DFT results

## amorphous InGaZnO4 with a low mass density of 5.53 g cm⁻³, O atom (bonded to 4 In; 3.97 Å from the defect) at interstitial H (charge +1; as a hydroxyl; nearest metals Ga at 2.4 Å, In at 2.7 Å, Ga at 2.8 Å, Zn at 2.9 Å and In at 3.5 Å)
r²SCAN results
remark: not checked against measurements; a learned potential made the glass; without the cell's charged background, about 0.2 eV higher per unit of positive charge; with the core hole its sign may differ
initial-state ΔBE(O 1s) vs. the O mean in the defect-free film: 0.15 eV
initial-state oxygen 1s core-electron binding energy minus that of the same atom without the defect: 0.08 eV